Q: What does DFT (PBEsol) give for Ta migration along the fcc Ir Σ11 (113)[1-10] symmetric tilt GB (remark: the same calculation in r2SCAN missed its lab check)?
A: The segregation energy from the Ir lattice interior, most stable bulk site as reference (negative = stable segregation) is -0.10 eV.